Calculated properties

TaPtNiTe2 (space group Pnma) was studied in r2SCAN+rVV10, where its crystallographic density Dx equals 10.92 g cm⁻³, its decomposition energy (negative if stable) equals 75 meV atom⁻¹, its E_coh per atom equals 5.31 eV atom⁻¹ and its D(EF) equals 0.55 per eV per atom.
SnInV6 (space group Amm2) (no spin) was studied in r2SCAN meta-GGA, where its crystallographic density Dx equals 7.35 g cm⁻³, its E_coh per atom equals 4.25 eV atom⁻¹ and its D(EF) equals 1.085 per eV per atom.
CoBiBa2O5 (space group Pbcm) was studied in r2SCAN+U, where its crystallographic density Dx equals 7.06 g cm⁻³ and its decomposition energy (negative if stable) equals 22 meV atom⁻¹.
NbBiSb2Te6 (space group P312) was studied in r2SCAN+rVV10, where its crystallographic density Dx equals 6.84 g cm⁻³, its decomposition energy (negative if stable) equals 37 meV atom⁻¹, its E_coh per atom equals 3.25 eV atom⁻¹ and its D(EF) equals 0.13 per eV per atom.